DFT results

N5 Nb2 Ta1 V2 (P3m1, #156) was studied in PET-MAD-S 1.6 (machine-learned potential), where its formation energy per atom equals -1.3 eV/atom.